Within r2SCAN, ordered Sc0.75In0.25N in I4/mmm (uniaxial [001] strain of -2%) is found to have a mean atomic volume of 11.7 Å^3/atom.

Within r2SCAN, Cs2SnBr4I2 in I4/mmm is found to have a mean atomic volume of 40.1 Å^3/atom.

KLi2As in R-3m was studied in PBEsol, where its mean atomic volume equals 23.2 Å^3/atom.

Pt2Rh in I4/mmm was studied in r2SCAN, where its mean atomic volume equals 14.8 Å^3/atom.

Within r2SCAN, Ge5Si in I-4m2 ((001)-plane biaxial strain: +1.6%) is found to have a mean atomic volume of 22.8 Å^3/atom.

Within PET-MAD-S 1.6+D3(BJ) (machine-learned potential), CS2 in R-3c is found to have a mean atomic volume of 25.9 Å^3/atom.

Within HSE06, LaPtIn3 in I4mm ((001)-plane biaxial strain: +2%) is found to have a mean atomic volume of 25.3 Å^3/atom.

BeHg2Te3 in Cmc21 was studied in PET-OMat-S+D3(BJ) (machine-learned potential), where its mean atomic volume equals 29.8 Å^3/atom.

WSn2SSe5 in P3m1 was studied in r²SCAN+rVV10, where its mean atomic volume equals 23.8 Å^3/atom.

Within mBEEF, Zr3Ti3Sn2Si in P-62m is found to have a mean atomic volume of 19.5 Å^3/atom.

Within r²SCAN+rVV10, Sr2TeI2 in P-3m1 ((0001)-plane biaxial strain: +1%) is found to have a mean atomic volume of 42.6 Å^3/atom.

Within MACE-MPA-0 (machine-learned potential), CoAl in P213 is found to have a mean atomic volume of 12.1 Å^3/atom.